{"formula": "Bi2CaO4", "sg": "C2/m, #12", "xc": "PBEsol", "bulk modulus [GPa]": 54}
{"formula": "Sr4PdAu7Sn2Ge6", "sg": "I-42m", "xc": "PET-OMAD-S (machine-learned potential)", "bulk modulus [GPa]": 78}
{"formula": "RaS3Sr2", "sg": "P-3m1, #164", "xc": "PBEsol", "bulk modulus [GPa]": 49}
{"formula": "In6Al2N4AsP3", "sg": "Cm", "xc": "PET-OMat-S (machine-learned potential)", "bulk modulus [GPa]": 63}
{"formula": "AuMg3Pd5Zn3", "sg": "Imm2, #44", "xc": "PBEsol", "bulk modulus [GPa]": 132}
{"formula": "Al2As3Cd3GaSe3", "sg": "Cm, #8", "xc": "r2SCAN", "bulk modulus [GPa]": 62}
{"formula": "I4K2Te", "sg": "I4/mmm, #139", "xc": "r2SCAN", "bulk modulus [GPa]": 10}
{"formula": "ordered Sr0.8Ca0.2S", "sg": "I4/mmm, #139", "xc": "PBEsol", "bulk modulus [GPa]": 55}
{"formula": "CdPbSSe3Sn2", "sg": "Cm, #8", "xc": "PBEsol", "bulk modulus [GPa]": 57}
{"formula": "Sc2Zr2Se5S", "sg": "Pm", "xc": "r2SCAN", "bulk modulus [GPa]": 48}
{"formula": "Al4SSe3Te2", "sg": "Cm, #8", "xc": "PET-OMAD-S+D3(BJ) (machine-learned potential)", "bulk modulus [GPa]": 28}
{"formula": "SrAuP", "sg": "I-4m2", "xc": "PBEsol", "bulk modulus [GPa]": 75}